Calculated properties

Q: What does r²SCAN on r²SCAN+rVV10 geometries give for an O atom (in C3H9O3Si; bonded to H and O; accepting an H bond from O, donating an H bond to O) of the adsorbed product of the step O-SiMe3* + O3 → O-SiMe2(CH2-OOOH)* (earlier: SiMe3(NMe2) binds at O-H and loses NMe2 as HNMe2) on hydroxylated α-cristobalite SiO₂(101) (single silanols, 4.9 OH/nm²) (adsorbate coverage of 0.61 per nm²) (remark: the product may have lower forms; less sure, as electrons probably drifted into a level that the hole pulls down)?
A: The final-state partial charge on O from Bader analysis, including the charge of the core hole is -0.41 e and the number of electrons gained by the adsorbate on core-hole formation from Bader analysis, which overestimates the charge transfer is 0.09.

Task: estimate the r2SCAN meta-GGA result for N on O's site next to Si on Hf's site in monoclinic HfO2 (space group P21/c) (charge -1, on the O site with 4 Hf at 2.14 to 2.25 Å).
Answer: Q_O (Bader, single atom at r = 1.9 Å from the defect centre) -1.45 e, Q_O (Bader, single atom at r = 2.1 Å from the defect centre) -1.49 e, Q_O (Bader, single atom at r = 2.5 Å from the defect centre) -1.48 e, Q_Hf (Bader, single atom at r = 2.5 Å from the defect centre) 2.61 e, Q_O (Bader, single atom at r = 2.6 Å from the defect centre) -1.29 e and Q_O (Bader, single atom at r = 2.7 Å from the defect centre) -1.29 e